First-principles data

a learned potential, on slabs that it relaxed and DFT didn't gives SnCs₂Te₄ (P1̄) an average surface energy of the equilibrium crystal shape from slabs relaxed with a machine-learned potential rather than DFT of 0.17 J m⁻², a percentage area of the dominant form in the equilibrium habit, from slabs optimised with a machine-learned interatomic potential and not DFT of 19 %, a flatness of the equilibrium crystal shape from slabs relaxed with a machine-learning potential rather than DFT of 1.26, an equilibrium morphology elongation (slabs optimised with an ML potential, not with DFT) of 1.22 and a sphericity Ψ of the Wulff construction from slabs optimized with a machine-learned interatomic potential and not with DFT of 0.88.

a learned potential, on slabs that it relaxed and DFT didn't predicts that ErCu2Al3 (P6/mmm) has an average surface energy of the equilibrium crystal shape from slabs relaxed with a machine-learned potential rather than DFT of 1.59 J m⁻², a percentage area of the dominant form in the equilibrium habit, from slabs optimised with a machine-learned interatomic potential and not DFT of 31 %, a flatness of the equilibrium crystal shape from slabs relaxed with a machine-learning potential rather than DFT of 1, an equilibrium morphology elongation (slabs optimised with an ML potential, not with DFT) of 1.15 and a sphericity Ψ of the Wulff construction from slabs optimized with a machine-learned interatomic potential and not with DFT of 0.97.

a learned potential, on slabs that it relaxed and DFT didn't predicts that In₄S₃ (Pnnm) has an average surface energy of the equilibrium crystal shape from slabs relaxed with a machine-learned potential rather than DFT of 0.52 J m⁻², a percentage area of the dominant form in the equilibrium habit, from slabs optimised with a machine-learned interatomic potential and not DFT of 28 %, a flatness of the equilibrium crystal shape from slabs relaxed with a machine-learning potential rather than DFT of 1.24, an equilibrium morphology elongation (slabs optimised with an ML potential, not with DFT) of 1.27 and a sphericity Ψ of the Wulff construction from slabs optimized with a machine-learned interatomic potential and not with DFT of 0.92.

a learned potential, on slabs that it relaxed and DFT didn't gives BiLa₃Te₃ (P2₁3) an average surface energy of the equilibrium crystal shape from slabs relaxed with a machine-learned potential rather than DFT of 0.82 J m⁻², a percentage area of the dominant form in the equilibrium habit, from slabs optimised with a machine-learned interatomic potential and not DFT of 34 %, a flatness of the equilibrium crystal shape from slabs relaxed with a machine-learning potential rather than DFT of 1, an equilibrium morphology elongation (slabs optimised with an ML potential, not with DFT) of 1 and a sphericity Ψ of the Wulff construction from slabs optimized with a machine-learned interatomic potential and not with DFT of 0.98.

a learned potential, on slabs that it relaxed and DFT didn't gives Zn₂Ir₂B (P4/mbm) (face: (0 0 1)) an average surface energy of the equilibrium crystal shape from slabs relaxed with a machine-learned potential rather than DFT of 2.25 J m⁻², a percentage area of the dominant form in the equilibrium habit, from slabs optimised with a machine-learned interatomic potential and not DFT of 42 %, a flatness of the equilibrium crystal shape from slabs relaxed with a machine-learning potential rather than DFT of 1.08, an equilibrium morphology elongation (slabs optimised with an ML potential, not with DFT) of 1, a sphericity Ψ of the Wulff construction from slabs optimized with a machine-learned interatomic potential and not with DFT of 0.97 and an area fraction of {001} facets in the Wulff shape (MLIP-relaxed slabs, no DFT relaxation) of 16 %.

a learned potential, on slabs that it relaxed and DFT didn't gives Rb2BaSc9Hf6N18 (P-31m) an average surface energy of the equilibrium crystal shape from slabs relaxed with a machine-learned potential rather than DFT of 0.66 J m⁻², a percentage area of the dominant form in the equilibrium habit, from slabs optimised with a machine-learned interatomic potential and not DFT of 66 %, a flatness of the equilibrium crystal shape from slabs relaxed with a machine-learning potential rather than DFT of 4.55, an equilibrium morphology elongation (slabs optimised with an ML potential, not with DFT) of 1 and a sphericity Ψ of the Wulff construction from slabs optimized with a machine-learned interatomic potential and not with DFT of 0.60.

a learned potential, on slabs that it relaxed and DFT didn't gives SrNi2AlSi (P4/nmm) an average surface energy of the equilibrium crystal shape from slabs relaxed with a machine-learned potential rather than DFT of 0.73 J m⁻², a percentage area of the dominant form in the equilibrium habit, from slabs optimised with a machine-learned interatomic potential and not DFT of 63 %, a flatness of the equilibrium crystal shape from slabs relaxed with a machine-learning potential rather than DFT of 3.29, an equilibrium morphology elongation (slabs optimised with an ML potential, not with DFT) of 1 and a sphericity Ψ of the Wulff construction from slabs optimized with a machine-learned interatomic potential and not with DFT of 0.73.

a learned potential, on slabs that it relaxed and DFT didn't predicts that Zr₂KSe₄ (Cmcm) has an average surface energy of the equilibrium crystal shape from slabs relaxed with a machine-learned potential rather than DFT of 0.56 J m⁻², a percentage area of the dominant form in the equilibrium habit, from slabs optimised with a machine-learned interatomic potential and not DFT of 37 %, a flatness of the equilibrium crystal shape from slabs relaxed with a machine-learning potential rather than DFT of 1.22, an equilibrium morphology elongation (slabs optimised with an ML potential, not with DFT) of 1.01 and a sphericity Ψ of the Wulff construction from slabs optimized with a machine-learned interatomic potential and not with DFT of 0.90.

a learned potential, on slabs that it relaxed and DFT didn't gives Ni₇Co₁₂Li₂ (P3m1) an average surface energy of the equilibrium crystal shape from slabs relaxed with a machine-learned potential rather than DFT of 1.57 J m⁻², a percentage area of the dominant form in the equilibrium habit, from slabs optimised with a machine-learned interatomic potential and not DFT of 52 %, a flatness of the equilibrium crystal shape from slabs relaxed with a machine-learning potential rather than DFT of 2.19, an equilibrium morphology elongation (slabs optimised with an ML potential, not with DFT) of 1 and a sphericity Ψ of the Wulff construction from slabs optimized with a machine-learned interatomic potential and not with DFT of 0.79.

a learned potential, on slabs that it relaxed and DFT didn't gives NaSr₂S₂O₉H (P3₁) an average surface energy of the equilibrium crystal shape from slabs relaxed with a machine-learned potential rather than DFT of 0.48 J m⁻², a percentage area of the dominant form in the equilibrium habit, from slabs optimised with a machine-learned interatomic potential and not DFT of 38 %, a flatness of the equilibrium crystal shape from slabs relaxed with a machine-learning potential rather than DFT of 1, an equilibrium morphology elongation (slabs optimised with an ML potential, not with DFT) of 1.89 and a sphericity Ψ of the Wulff construction from slabs optimized with a machine-learned interatomic potential and not with DFT of 0.88.

a learned potential, on slabs that it relaxed and DFT didn't predicts that BaRuO4 (P21/c) has an average surface energy of the equilibrium crystal shape from slabs relaxed with a machine-learned potential rather than DFT of 0.42 J m⁻², a percentage area of the dominant form in the equilibrium habit, from slabs optimised with a machine-learned interatomic potential and not DFT of 37 %, a flatness of the equilibrium crystal shape from slabs relaxed with a machine-learning potential rather than DFT of 1.01, an equilibrium morphology elongation (slabs optimised with an ML potential, not with DFT) of 1.31 and a sphericity Ψ of the Wulff construction from slabs optimized with a machine-learned interatomic potential and not with DFT of 0.90.

a learned potential, on slabs that it relaxed and DFT didn't predicts that KCu4Sn2 (R-3m) has an average surface energy of the equilibrium crystal shape from slabs relaxed with a machine-learned potential rather than DFT of 0.75 J m⁻², a percentage area of the dominant form in the equilibrium habit, from slabs optimised with a machine-learned interatomic potential and not DFT of 34 %, a flatness of the equilibrium crystal shape from slabs relaxed with a machine-learning potential rather than DFT of 1.57, an equilibrium morphology elongation (slabs optimised with an ML potential, not with DFT) of 1 and a sphericity Ψ of the Wulff construction from slabs optimized with a machine-learned interatomic potential and not with DFT of 0.92.

a learned potential, on slabs that it relaxed and DFT didn't gives Ta5Bi2Te2 (P4/mmm) an average surface energy of the equilibrium crystal shape from slabs relaxed with a machine-learned potential rather than DFT of 0.57 J m⁻², a percentage area of the dominant form in the equilibrium habit, from slabs optimised with a machine-learned interatomic potential and not DFT of 68 %, a flatness of the equilibrium crystal shape from slabs relaxed with a machine-learning potential rather than DFT of 4.37, an equilibrium morphology elongation (slabs optimised with an ML potential, not with DFT) of 1 and a sphericity Ψ of the Wulff construction from slabs optimized with a machine-learned interatomic potential and not with DFT of 0.65.

a learned potential, on slabs that it relaxed and DFT didn't predicts that Ir₂BaO₆ (P3̄1m) has an average surface energy of the equilibrium crystal shape from slabs relaxed with a machine-learned potential rather than DFT of 0.93 J m⁻², a percentage area of the dominant form in the equilibrium habit, from slabs optimised with a machine-learned interatomic potential and not DFT of 72 %, a flatness of the equilibrium crystal shape from slabs relaxed with a machine-learning potential rather than DFT of 1.32, an equilibrium morphology elongation (slabs optimised with an ML potential, not with DFT) of 1 and a sphericity Ψ of the Wulff construction from slabs optimized with a machine-learned interatomic potential and not with DFT of 0.91.

a learned potential, on slabs that it relaxed and DFT didn't predicts that KBa3Hf2TaO10 (P4/mmm) has an average surface energy of the equilibrium crystal shape from slabs relaxed with a machine-learned potential rather than DFT of 0.78 J m⁻², a percentage area of the dominant form in the equilibrium habit, from slabs optimised with a machine-learned interatomic potential and not DFT of 58 %, a flatness of the equilibrium crystal shape from slabs relaxed with a machine-learning potential rather than DFT of 2.69, an equilibrium morphology elongation (slabs optimised with an ML potential, not with DFT) of 1 and a sphericity Ψ of the Wulff construction from slabs optimized with a machine-learned interatomic potential and not with DFT of 0.75.

a learned potential, on slabs that it relaxed and DFT didn't gives ZnBi₂O₄ (P2₁/c) an average surface energy of the equilibrium crystal shape from slabs relaxed with a machine-learned potential rather than DFT of 0.56 J m⁻², a percentage area of the dominant form in the equilibrium habit, from slabs optimised with a machine-learned interatomic potential and not DFT of 61 %, a flatness of the equilibrium crystal shape from slabs relaxed with a machine-learning potential rather than DFT of 1.03, an equilibrium morphology elongation (slabs optimised with an ML potential, not with DFT) of 1.4 and a sphericity Ψ of the Wulff construction from slabs optimized with a machine-learned interatomic potential and not with DFT of 0.87.

a learned potential, on slabs that it relaxed and DFT didn't predicts that Ni₃Mg₂Li (P6₃/mmc) (face: (0 0 1)) has an average surface energy of the equilibrium crystal shape from slabs relaxed with a machine-learned potential rather than DFT of 1.41 J m⁻², a percentage area of the dominant form in the equilibrium habit, from slabs optimised with a machine-learned interatomic potential and not DFT of 20 %, a flatness of the equilibrium crystal shape from slabs relaxed with a machine-learning potential rather than DFT of 1.05, an equilibrium morphology elongation (slabs optimised with an ML potential, not with DFT) of 1, a sphericity Ψ of the Wulff construction from slabs optimized with a machine-learned interatomic potential and not with DFT of 0.98 and an area fraction of {001} facets in the Wulff shape (MLIP-relaxed slabs, no DFT relaxation) of 13 %.

a learned potential, on slabs that it relaxed and DFT didn't predicts that Zr5Pb2B8 (P-6m2) has an average surface energy of the equilibrium crystal shape from slabs relaxed with a machine-learned potential rather than DFT of 0.85 J m⁻², a percentage area of the dominant form in the equilibrium habit, from slabs optimised with a machine-learned interatomic potential and not DFT of 79 %, a flatness of the equilibrium crystal shape from slabs relaxed with a machine-learning potential rather than DFT of 6.69, an equilibrium morphology elongation (slabs optimised with an ML potential, not with DFT) of 1 and a sphericity Ψ of the Wulff construction from slabs optimized with a machine-learned interatomic potential and not with DFT of 0.54.

a learned potential, on slabs that it relaxed and DFT didn't gives Pb₅HgIr₂K (I4/mcm) (face: (0 0 1)) an average surface energy of the equilibrium crystal shape from slabs relaxed with a machine-learned potential rather than DFT of 0.45 J m⁻², a percentage area of the dominant form in the equilibrium habit, from slabs optimised with a machine-learned interatomic potential and not DFT of 24 %, a flatness of the equilibrium crystal shape from slabs relaxed with a machine-learning potential rather than DFT of 1.37, an equilibrium morphology elongation (slabs optimised with an ML potential, not with DFT) of 1, a sphericity Ψ of the Wulff construction from slabs optimized with a machine-learned interatomic potential and not with DFT of 0.93 and an area fraction of {001} facets in the Wulff shape (MLIP-relaxed slabs, no DFT relaxation) of 22 %.

a learned potential, on slabs that it relaxed and DFT didn't gives δ-V₂LiO₅ (Cmcm) an average surface energy of the equilibrium crystal shape from slabs relaxed with a machine-learned potential rather than DFT of 0.69 J m⁻², a percentage area of the dominant form in the equilibrium habit, from slabs optimised with a machine-learned interatomic potential and not DFT of 31 %, a flatness of the equilibrium crystal shape from slabs relaxed with a machine-learning potential rather than DFT of 1.79, an equilibrium morphology elongation (slabs optimised with an ML potential, not with DFT) of 1.11 and a sphericity Ψ of the Wulff construction from slabs optimized with a machine-learned interatomic potential and not with DFT of 0.89.

a learned potential, on slabs that it relaxed and DFT didn't gives BiKO₃ (Pnma) an average surface energy of the equilibrium crystal shape from slabs relaxed with a machine-learned potential rather than DFT of 0.52 J m⁻², a percentage area of the dominant form in the equilibrium habit, from slabs optimised with a machine-learned interatomic potential and not DFT of 48 %, a flatness of the equilibrium crystal shape from slabs relaxed with a machine-learning potential rather than DFT of 1.21, an equilibrium morphology elongation (slabs optimised with an ML potential, not with DFT) of 1.24 and a sphericity Ψ of the Wulff construction from slabs optimized with a machine-learned interatomic potential and not with DFT of 0.89.

a learned potential, on slabs that it relaxed and DFT didn't predicts that AlSr₃HO₄ (I4/mcm) (face: (0 0 1)) has an average surface energy of the equilibrium crystal shape from slabs relaxed with a machine-learned potential rather than DFT of 1.02 J m⁻², a percentage area of the dominant form in the equilibrium habit, from slabs optimised with a machine-learned interatomic potential and not DFT of 61 %, a flatness of the equilibrium crystal shape from slabs relaxed with a machine-learning potential rather than DFT of 1, an equilibrium morphology elongation (slabs optimised with an ML potential, not with DFT) of 1.17, a sphericity Ψ of the Wulff construction from slabs optimized with a machine-learned interatomic potential and not with DFT of 0.91 and an area fraction of {001} facets in the Wulff shape (MLIP-relaxed slabs, no DFT relaxation) of 0.00 %.

a learned potential, on slabs that it relaxed and DFT didn't gives Ga₃CuTe₅ (P2₁3) an average surface energy of the equilibrium crystal shape from slabs relaxed with a machine-learned potential rather than DFT of 0.40 J m⁻², a percentage area of the dominant form in the equilibrium habit, from slabs optimised with a machine-learned interatomic potential and not DFT of 77 %, a flatness of the equilibrium crystal shape from slabs relaxed with a machine-learning potential rather than DFT of 1, an equilibrium morphology elongation (slabs optimised with an ML potential, not with DFT) of 1 and a sphericity Ψ of the Wulff construction from slabs optimized with a machine-learned interatomic potential and not with DFT of 0.91.

a learned potential, on slabs that it relaxed and DFT didn't gives TlFeNi₂ (P4/nmm) an average surface energy of the equilibrium crystal shape from slabs relaxed with a machine-learned potential rather than DFT of 1.13 J m⁻², a percentage area of the dominant form in the equilibrium habit, from slabs optimised with a machine-learned interatomic potential and not DFT of 46 %, a flatness of the equilibrium crystal shape from slabs relaxed with a machine-learning potential rather than DFT of 2.28, an equilibrium morphology elongation (slabs optimised with an ML potential, not with DFT) of 1 and a sphericity Ψ of the Wulff construction from slabs optimized with a machine-learned interatomic potential and not with DFT of 0.85.

a learned potential, on slabs that it relaxed and DFT didn't gives VBa₃O₅ (P4/mmm) an average surface energy of the equilibrium crystal shape from slabs relaxed with a machine-learned potential rather than DFT of 0.71 J m⁻², a percentage area of the dominant form in the equilibrium habit, from slabs optimised with a machine-learned interatomic potential and not DFT of 40 %, a flatness of the equilibrium crystal shape from slabs relaxed with a machine-learning potential rather than DFT of 1.35, an equilibrium morphology elongation (slabs optimised with an ML potential, not with DFT) of 1 and a sphericity Ψ of the Wulff construction from slabs optimized with a machine-learned interatomic potential and not with DFT of 0.87.

a learned potential, on slabs that it relaxed and DFT didn't gives Pr2CoRu3Si4 (P-4m2) an average surface energy of the equilibrium crystal shape from slabs relaxed with a machine-learned potential rather than DFT of 2.16 J m⁻², a percentage area of the dominant form in the equilibrium habit, from slabs optimised with a machine-learned interatomic potential and not DFT of 33 %, a flatness of the equilibrium crystal shape from slabs relaxed with a machine-learning potential rather than DFT of 1.35, an equilibrium morphology elongation (slabs optimised with an ML potential, not with DFT) of 1 and a sphericity Ψ of the Wulff construction from slabs optimized with a machine-learned interatomic potential and not with DFT of 0.96.

a learned potential, on slabs that it relaxed and DFT didn't gives AlB₂ (P6/mmm) (face: (0 0 1)) an average surface energy of the equilibrium crystal shape from slabs relaxed with a machine-learned potential rather than DFT of 1.90 J m⁻², a percentage area of the dominant form in the equilibrium habit, from slabs optimised with a machine-learned interatomic potential and not DFT of 40 %, a flatness of the equilibrium crystal shape from slabs relaxed with a machine-learning potential rather than DFT of 1.41, an equilibrium morphology elongation (slabs optimised with an ML potential, not with DFT) of 1, a sphericity Ψ of the Wulff construction from slabs optimized with a machine-learned interatomic potential and not with DFT of 0.94 and an area fraction of {001} facets in the Wulff shape (MLIP-relaxed slabs, no DFT relaxation) of 17 %.

a learned potential, on slabs that it relaxed and DFT didn't predicts that SnZnP₂ (Pna2₁) has an average surface energy of the equilibrium crystal shape from slabs relaxed with a machine-learned potential rather than DFT of 0.97 J m⁻², a percentage area of the dominant form in the equilibrium habit, from slabs optimised with a machine-learned interatomic potential and not DFT of 23 %, a flatness of the equilibrium crystal shape from slabs relaxed with a machine-learning potential rather than DFT of 1.04, an equilibrium morphology elongation (slabs optimised with an ML potential, not with DFT) of 1.17 and a sphericity Ψ of the Wulff construction from slabs optimized with a machine-learned interatomic potential and not with DFT of 0.95.

a learned potential, on slabs that it relaxed and DFT didn't predicts that TiZr₅GeN₂Te (Pmmn) has an average surface energy of the equilibrium crystal shape from slabs relaxed with a machine-learned potential rather than DFT of 1.71 J m⁻², a percentage area of the dominant form in the equilibrium habit, from slabs optimised with a machine-learned interatomic potential and not DFT of 28 %, a flatness of the equilibrium crystal shape from slabs relaxed with a machine-learning potential rather than DFT of 1.4, an equilibrium morphology elongation (slabs optimised with an ML potential, not with DFT) of 1.21 and a sphericity Ψ of the Wulff construction from slabs optimized with a machine-learned interatomic potential and not with DFT of 0.91.

a learned potential, on slabs that it relaxed and DFT didn't gives ZnNi12O6(OH)8F6 (C2/m) (face: (2 0 1)) an average surface energy of the equilibrium crystal shape from slabs relaxed with a machine-learned potential rather than DFT of 0.59 J m⁻², a percentage area of the dominant form in the equilibrium habit, from slabs optimised with a machine-learned interatomic potential and not DFT of 30 %, a flatness of the equilibrium crystal shape from slabs relaxed with a machine-learning potential rather than DFT of 1.14, an equilibrium morphology elongation (slabs optimised with an ML potential, not with DFT) of 2.05, a sphericity Ψ of the Wulff construction from slabs optimized with a machine-learned interatomic potential and not with DFT of 0.84 and an area fraction of {201} facets in the Wulff shape (MLIP-relaxed slabs, no DFT relaxation) of 15 %.

a learned potential, on slabs that it relaxed and DFT didn't gives BaSe₃ (P4̄2₁m) an average surface energy of the equilibrium crystal shape from slabs relaxed with a machine-learned potential rather than DFT of 0.52 J m⁻², a percentage area of the dominant form in the equilibrium habit, from slabs optimised with a machine-learned interatomic potential and not DFT of 28 %, a flatness of the equilibrium crystal shape from slabs relaxed with a machine-learning potential rather than DFT of 1.22, an equilibrium morphology elongation (slabs optimised with an ML potential, not with DFT) of 1 and a sphericity Ψ of the Wulff construction from slabs optimized with a machine-learned interatomic potential and not with DFT of 0.95.

a learned potential, on slabs that it relaxed and DFT didn't predicts that NiLaNH₂ (P4/mmm) (face: (0 0 1)) has an average surface energy of the equilibrium crystal shape from slabs relaxed with a machine-learned potential rather than DFT of 1.33 J m⁻², a percentage area of the dominant form in the equilibrium habit, from slabs optimised with a machine-learned interatomic potential and not DFT of 47 %, a flatness of the equilibrium crystal shape from slabs relaxed with a machine-learning potential rather than DFT of 1, an equilibrium morphology elongation (slabs optimised with an ML potential, not with DFT) of 1.13, a sphericity Ψ of the Wulff construction from slabs optimized with a machine-learned interatomic potential and not with DFT of 0.92 and an area fraction of {001} facets in the Wulff shape (MLIP-relaxed slabs, no DFT relaxation) of 14 %.